With DFT-r2SCAN, we obtain for Ta3Ag2Au2 (I4/mmm) a formation energy of -0.07 eV atom⁻¹.
With DFT-r2SCAN, we obtain for Al1 Ge1 Ni4 Zn2 (P4/mmm) a formation energy of -0.34 eV atom⁻¹.
With r2SCAN+rVV10, we obtain for B6 Ca1 (Pm-3m) a formation energy of -0.47 eV atom⁻¹. When B6 Ca1 (Pm-3m) is measured, the formation enthalpy is -28.6 kcal/mol (298 K).
Calculations on Ag5 Al1 Te4 (P-42m) with r2SCAN+rVV10 yield a magnetization M of 0.00 μB per atom.